First-principles data

## TaMo2N3 (P-31m), (10-10) surface, 4.3 Å film
HSEsol results
computed band gap: 0.0 eV

## In2Al2NP3 (P3m1, No. 156), (11-20) face, slab thickness = 5.8 Å
mTASK results
computed band gap: 2.1 eV

## KBaSb (F-43m)
DFT-HSE06 results
computed band gap: 1.8 eV

## Ba4CaAg (P4/mmm, No. 123)
DFT-HSE06 results
computed band gap: 0.0 eV